Crystal, Case, Theory, Result
reaction of RuH(O)F3 with H2 to form RuH2(O)F2 and HF in the gas phase, -, ωB97X-D3(BJ), H–H distance of the second reactant's reacting bond 0.76 Å; Mayer bond index of the reacting H–H bond of the second reactant 1.00
transition state of the gas-phase protolysis MoHCp2I + HI → MoCp2I2 + H2, singlet path, ωB97X-D3(BJ), incipient H–H bond length 0.77 Å; Mayer bond order for the newly forming hydrogen–hydrogen bond 0.82
transition state for gas-phase oxidative addition of H2 to MoI4 to give MoH2I4, singlet path, ωB97X-D3(BJ), H···H distance (breaking bond) 1.32 Å; Mayer bond index of the cleaving H–H bond 0.13; Mo···H separation in the nascent bond 1.64 Å; Mayer bond order of the forming Mo-H bond 0.78